DFT results

According to r²SCAN+rVV10, Li$_2$PbThSe$_4$ (P2/m) has a mean Bader charge (Li) of 0.91 e, a mean Bader charge (Pb) of 0.94 e, a mean Bader charge (Th) of 2.22 e and a mean Bader charge (Se) of -1.24 e.
According to r²SCAN, Sr$_3$Pt$_4$Ga$_4$ (I-43m) has a volume of 21.9 Å³ per atom.
According to HSE06, RbInS$_2$ (I4/mcm) has a calculated band gap of 3.28 eV.
According to r²SCAN+rVV10, GdNpSe$_4$ (Imm2) has a mean Bader basin volume (Gd) of 16.9 Å³, a mean Bader basin volume (Np) of 20.0 Å³ and a mean Bader basin volume (Se) of 28.2 Å³.
According to r²SCAN, SrEuTl$_2$ (P4/mmm) has a permittivity at 633 nm (ε1) of -8.0 and a permittivity at 633 nm (ε2) of 14.
According to r²SCAN, Na$_2$GeSiS$_4$ (Pmn2$_1$) has a field gradient Vzz (Na) of 0.48 ×10²¹ V/m², a field gradient's asymmetry (Na) of 0.76, a quadrupole coupling size (Na) of 1.21 MHz, a highest NQR line (Na) of 0.662 MHz, a field gradient Vzz (Ge) of -14.5 ×10²¹ V/m² and a field gradient's asymmetry (Ge) of 0.90.
According to r²SCAN, CaNi$_2$Cu$_4$ (I4/mmm) has a colour CIELAB (L*) of 81, a colour CIELAB (a*) of -1, a colour CIELAB (b*) of 2 and a colour CIELAB (C*) of 2.
According to r²SCAN, LiMgPtGe (F-43m) has a mean Bader charge (Li) of 0.86 e, a mean Bader charge (Mg) of 1.60 e, a mean Bader charge (Pt) of -2.07 e and a mean Bader charge (Ge) of -0.39 e.